Calculated properties

GGA-PBEsol gives HfCaO₂F₂ (R3m, no. 160) a mean electron mass of 1.61 electron masses.